* NiSe [Fm-3m], +1.5% biaxial strain in the (001) plane, other dimensions held: DFT-PBEsol mean distance to the nearest neighbour 2.451 Å, shortest distance from Se to its first shell of neighbours 2.451 Å, longest distance from Se to its first shell of neighbours 2.488 Å
* rock-salt ytterbium(II) selenide [Fm-3m], +3% equibiaxial strain in (001): DFT-PBEsol (remark: without LO-TO splitting) highest zone-center phonon frequency 148 cm-1
* Sr<sub>2</sub>SnTiO<sub>6</sub> [P4/mmm], under an applied pressure of 3 GPa: PBE+U calculated smallest direct gap 3.463 eV
* HfW<sub>2</sub>TiO<sub>8</sub> [Pmmm]: DFT-PBEsol (remark: doubtful: it includes the strain energy of another functional's geometry) formation energy -2.49 eV/atom
* aluminium [Im-3m]: WC calculated band gap 0.00 eV; vs experiment: Al (phase not stated): band gap = 0 eV (a metal, no gap)
* TiMoN2 [P-3m1]: PW91 (remark: doubtful: the k-mesh, or the interpolation on it, may be too coarse) density of states within about 0.2 eV of the Fermi level 0.279 states/eV per atom
* Bi<sub>2</sub>OSeCl<sub>2</sub> [P-4m2]: r2SCAN+D3(BJ) mean electron effective mass 0.29 m_e
* Ti2WC3 [I4/mmm]: AM05 density of states within about 0.2 eV of the Fermi level 0.359 states/eV per atom